With HSE06 on r2SCAN geometries, we obtain for an O atom (neighbours Ga at 1.82 Å (which has 4 O), Zn at 1.89 Å (3 O), In at 2.23 Å (6 O); 2.67 Å from the defect) at an O vacancy (charge 0; the missing O was bonded to 1 Ga and 2 Zn; nearest metals Zn at 1.5 Å, Ga at 1.7 Å, Zn at 1.9 Å, Zn at 3.2 Å and Zn at 3.5 Å) in amorphous InGaZnO₄ quenched at 3 K/ps (remark: such values missed their lab check; a learned potential made the glass) a ¹⁷O quadrupolar coupling constant C_Q of 5.22 MHz and an electric field gradient asymmetry parameter of 0.52.